Simulation summary

[HSE06 on r²SCAN geometries] amorphous InGaZnO4 of low density (5.53 g/cm³), Ga atom (bonded to 4 O; 3.27 Å from the defect) at an O vacancy holding one H (charge -1; as H on metal; the missing O was bonded to 3 In and 1 Ga; nearest metals Ga at 1.9 Å, In at 2.6 Å, In at 2.7 Å, In at 3.1 Å and Ga at 3.2 Å) (remark: such values missed their lab check; a learned potential made the glass; metals trap two of the electrons, and in HSE06 such forms are almost never as stable as charge +1; includes a lasting rearrangement of the glass): quadrupole coupling C_Q of ⁷¹Ga = -14.8 MHz